Simulation summary

ligand loss from Mo(acac)(CH₃C(O)CC(CH₃)O)* to give Mo(acac)* and CH₃C(O)CC(CH₃)O* on Mo(110), acac: acetylacetonate by rev-vdW-DF2 (remark: this method puts whole depositions too far uphill) => ΔEr (each adsorbed species calculated separately) 0.39 eV
the reaction CH3C(O)2CHC(CH3)O* → acac* + O* on Ir(111), acac: acetylacetonate by r2SCAN+rVV10//rev-vdW-DF2 (remark: not checked against measurements) => ΔEr (each adsorbed species calculated separately) -0.15 eV